| Crystal | Space group | Case | Theory | Remark | Result |
|---|---|---|---|---|---|
| Sr3Ag8In3 | C2/m | - | r2SCAN meta-GGA | - | density of states N(E) averaged over approximately EF ± 0.4 eV 0.431 states/eV per atom |
| NbTiZr2N4 | #99 | - | GGA-PBEsol | - | density of states N(E) averaged over approximately EF ± 0.4 eV 0.377 states/eV per atom |
| MgLa2Pt3Zn4 | C222 | - | optPBE-vdW | - | density of states N(E) averaged over approximately EF ± 0.4 eV 0.531 states/eV per atom |
| Y2LuAu5 | Amm2 | - | r2SCAN meta-GGA | - | density of states N(E) averaged over approximately EF ± 0.4 eV 0.514 states/eV per atom; highest zone-center phonon frequency of the computed cell 149.3 cm-1 |
| La4O | #166 | - | HSE12s | - | density of states N(E) averaged over approximately EF ± 0.4 eV 0.866 states/eV per atom |
| ZrS | P4/nmm | Lu substituting for Zr, 1 in 16 | HSE06 hybrid DFT | - | density of states N(E) averaged over approximately EF ± 0.4 eV 0.479 states/eV per atom |
| BiAuCa | #36 | neutral Au monovacancy (V_Au), calculated in a cell of 24 atoms | optB88-vdW | doubtful: the average over energy may be far from the value at the Fermi level itself, and can even change the other way | density of states N(E) averaged over approximately EF ± 0.4 eV 0.168 states/eV per atom |
| BiIn3Mg12 | #123 | neutral Mg monovacancy (V_Mg) (site 1 of 5), calculated in a cell of 32 atoms | GGA-PBEsol | - | density of states N(E) averaged over approximately EF ± 0.4 eV 0.416 states/eV per atom |
| InAg2Au | #164 | neutral In-on-Au antisite (In_Au), calculated in a cell of 36 atoms | HSE06 hybrid DFT | doubtful | density of states N(E) averaged over approximately EF ± 0.4 eV 0.280 states/eV per atom |
| MoTaTi2S8 | #44 | - | DFT-LDA | doubtful: the average over energy may be far from the value at the Fermi level itself, and can even change the other way | density of states N(E) averaged over approximately EF ± 0.4 eV 0.481 states/eV per atom |
| NiPtAg3Fe5 | #25 | - | HSE06 hybrid DFT | - | density of states N(E) averaged over approximately EF ± 0.4 eV 0.350 states/eV per atom; degree of spin polarisation around EF -43.75 %; maximum local spin moment 3.341 μ_B |
| La4SnSbSe2 | P2/m | neutral Sb-on-Se antisite (site 2 of 2), 32-atom cell | r2SCAN+D3(BJ)+SOC | - | density of states N(E) averaged over approximately EF ± 0.4 eV 0.298 states/eV per atom |
| ZnPb3S4 | Pm-3m | - | r2SCAN meta-GGA | - | density of states N(E) averaged over approximately EF ± 0.4 eV 0.146 states/eV per atom |
| Cu3SbTe4 | Pmn21 | Bi substituting for Sb, 1 in 4 | DFT-LDA | - | density of states N(E) averaged over approximately EF ± 0.4 eV 0.475 states/eV per atom |
| In3Ca | #194 | neutral Ca monovacancy (V_Ca), calculated in a cell of 24 atoms | r2SCAN+SOC | - | density of states N(E) averaged over approximately EF ± 0.4 eV 0.508 states/eV per atom |
| Ni3Cu3Al2 | R3m | neutral Al-on-Cu antisite (next to 4 Al, 1 Cu and 3 Ni), 32-atom cell | r2SCAN+rVV10 | - | density of states N(E) averaged over approximately EF ± 0.4 eV 0.478 states/eV per atom |